DFT results

crystal; symmetry; case; functional; remark; result
La2Rh6B; Fm-3m, cubic; (110)-oriented surface, terminated by half a plane of Rh, with La2Rh2B beneath; r2SCAN meta-GGA; -; work function 3.6 eV
Sc5NiPd4; P4/mmm, tetragonal; (001)-oriented surface, Pd-terminated, with Sc, Pd, Sc, Pd, Sc and Pd beneath; r2SCAN meta-GGA; -; work function 4.5 eV
Ho2ZnS4; Pnma, orthorhombic; (001)-oriented surface, Zn-terminated, with half a plane of S, S and 4 Ho beneath; r2SCAN meta-GGA; 4f levels left out; "occupied surface-state energy referenced to the valence band top 0.19 eV; isotropic surface stress f (tensile positive) -0.2 N/m"
stillwellite-type lanthanum borogermanate; P3_1, trigonal; Ge_La; r²SCAN with HSE06 band edges; -; emission FWHM at 300 K for electron capture in charge state +1 0.82 eV
calcite-type iron borate; -; -; r²SCAN+U; -; formation energy from the elements -2.2 eV/atom
Ba8Al10O5(BO3)12; P-1, triclinic; O_i; r²SCAN with HSE06 band edges; -; 300 K emission peak width (FWHM) for capture of a VBM hole by the -2 charge state 0.70 eV
ScAl3C3; P6_3/mmc, hexagonal; v_Al, 4f site at (1/3, 2/3, 0.63), at the chemical potential limit minimizing the defect formation energy; r²SCAN with HSE06 band edges; -; "formation energy E_f of the defect with charge +3 for a Fermi level at the top of the valence band 3.35 eV; formation energy E_f of the defect with charge +1 for a Fermi level at the top of the valence band 4.68 eV; formation energy E_f of the defect with charge -3 for a Fermi level at the top of the valence band 4.59 eV"
dysprosium aluminate (DyAlO3); Pnma, orthorhombic; (001)-oriented surface, terminated by 2 O, with O beneath, from the bulk band edges; r2SCAN meta-GGA; 4f levels left out; ionization potential 6.9 eV
(TixCr1−x)2GeC (x = 0.75); P6_3/mmc, hexagonal; chemically disordered alloy; r2SCAN meta-GGA; -; V/N 13 Å³ per atom
In3PO4; P6_3, hexagonal; -; r²SCAN with HSE06 band edges; -; p-type Fermi-level pinning energy relative to the valence band maximum 0.14 eV
Ba2RhN2; I4/mmm, tetragonal; (101)-oriented surface, Ba-terminated, with N beneath; r2SCAN meta-GGA; -; shift of the outer Ba atoms toward the vacuum, relative to the slab midplane -0.24 angstrom
ordered MgBr0.5Cl1.5; R-3m, rhombohedral; O_Br, growth conditions giving the lowest defect formation energy; r²SCAN+rVV10 with HSE06 band edges; -; formation energy with the Fermi level at midgap 1.50 eV
Al5O6(BO3); Cmc21; neutral B vacancy, B-rich; r2SCAN meta-GGA; -; formation energy 10.9 eV
In5SnSb3Te; P1; (1-11) surface, ending in 5 In over SnSb3Te and, on the other side, ending in SnSb3Te over 5 In; r²SCAN+rVV10; -; "averaged surface energy E_surf 0.66 J/m^2; half the trace of the mean surface stress tensor (tensile positive) 0.3 N/m"
Ba3Al3As5; R-3c, rhombohedral; La_Ba, Wyckoff site 6a, (x, y, z) = (0, 0, 0.25), atomic chemical potentials minimizing the defect formation energy; r²SCAN+rVV10 with HSE06 band edges; -; formation energy with the Fermi level at midgap 0.57 eV
ordered CdSe0.75S0.25; Pmn2_1, orthorhombic; v_S; DD-RSH-CAM; further charges may be stable; "charge-state transition level (2+/0) referenced to the VBM 1.38 eV; charge-state transition level (2+/0) under the CBM 0.86 eV"